Computed values

Compound & Space group & Method & Bulk modulus B [GPa] \\
\hline
monoclinic S2Se4Sn3 & #8 & MACE-MPA-0+D3(BJ) (machine-learned potential) & 30 \\
CdPbP2 & I-42d & DFT-PBEsol & 57 \\
tetragonal intermetallic BaMgCu & #129 & PET-OMat-S (machine-learned potential) & 20 \\
rhombohedral intermetallic Mg4Au3Bi & #166 & DFT-PBEsol & 64 \\
monoclinic zirconium titanium tungsten carbide ZrTi2WC4 & #12 & DFT-r2SCAN & 280 \\
tetragonal intermetallic ZrSc2Sn & #123 & DFT-PBEsol & 83 \\
orthorhombic potassium indium selenide KInSe & #63 & DFT-PBEsol & 26 \\
monoclinic intermetallic TiTa2Nb2 & #12 & DFT-PBEsol & 176 \\